When Fe3Co3Ga2 (Pmmm) is calculated with r2SCAN, the max. atomic moment is 2.95 μ_B, the volume magnetization μ0M is 1.50 T, the magnitude of the spin polarisation of the Fermi-level density of states is 12 % and the energy gain of the FM state over the most stable alternative spin configuration is 97 meV per magnetic atom.
We ran r2SCAN+rVV10 on 2H-niobium(IV) selenide (remark: the magnetic order is undecided) and found that its max. atomic moment is 0.54 μ_B, its volume magnetization μ0M is 0.15 T, its magnitude of the spin polarisation of the Fermi-level density of states is 55 % and its energy gain of the FM state over the most stable alternative spin configuration is 2 meV per magnetic atom.
We ran r2SCAN on CaCu3Co4O12 (Im-3) (remark: the magnetic order is undecided) and found that its max. atomic moment is 0.16 μ_B, its volume magnetization μ0M is 0.07 T and its magnitude of the spin polarisation of the Fermi-level density of states is 97 %.
We ran r2SCAN on Sr2HfRuO6 (I4/m) and found that its max. atomic moment is 1.13 μ_B, its volume magnetization μ0M is 0.18 T, its magnitude of the spin polarisation of the Fermi-level density of states is 100 % and its energy gain of the FM state over the most stable alternative spin configuration is 21 meV per magnetic atom.
When Fe2CoAl4 (I4/mmm) is calculated with r2SCAN, the max. atomic moment is 1.85 μ_B, the volume magnetization μ0M is 0.264 T and the magnitude of the spin polarisation of the Fermi-level density of states is 5 %.
When Ti2Mn3Ge (P63/mmc) is calculated with r2SCAN (remark: the magnetic order is undecided), the max. atomic moment is 2.62 μ_B, the volume magnetization μ0M is 0.14 T and the magnitude of the spin polarisation of the Fermi-level density of states is 29 %.
When HfCoSi (Pnma) is calculated with r2SCAN, the max. atomic moment is 0.80 μ_B, the volume magnetization μ0M is 0.22 T, the magnitude of the spin polarisation of the Fermi-level density of states is 16 % and the energy gain of the FM state over the most stable alternative spin configuration is 17 meV per magnetic atom.
When ZrWO4 (I41/amd) is calculated with r2SCAN, the max. atomic moment is 1.07 μ_B, the volume magnetization μ0M is 0.00 T and the energy gain of the FM state over the most stable alternative spin configuration is -4 meV per magnetic atom.